First-principles data

Within r2SCAN meta-GGA, SiC in F-43m (in biaxial tension in (100), equal strains in the plane, free along its normal) is found to have a M_biaxial (small-strain limit) of 462 GPa.
ZrN in Fm-3m (under equibiaxial tensile strain in the (110) plane, relaxed along the normal) was studied in r2SCAN meta-GGA, where its M_biaxial (small-strain limit) equals 505 GPa.